Calculated properties

- Zr2TaNbO8F2 in P2, +1.5% biaxial strain in the (001) plane: DFT (PBEsol) total energy per atom referenced to zero strain 5.671 meV per atom, mean biaxial stress (tension positive) 4.478 GPa
- AlGaIn₂Sb₃As in P1, no. 1, +1% biaxial strain in the (001) plane: DFT (r2SCAN) total energy per atom referenced to zero strain 1.480 meV per atom, mean biaxial stress (tension positive) 0.775 GPa
- TiGeO₄ in I4̄m2, no. 119, +2.4% biaxial strain in the (001) plane, other dimensions held: rev-vdW-DF2 total energy per atom referenced to zero strain 15.86 meV per atom, mean biaxial stress (tension positive) 8.720 GPa
- Bi₂NbTa in Pmm2, no. 25, -1% biaxial strain in the (010) plane: HISS total energy per atom referenced to zero strain 2.272 meV per atom, mean biaxial stress (tension positive) -1.389 GPa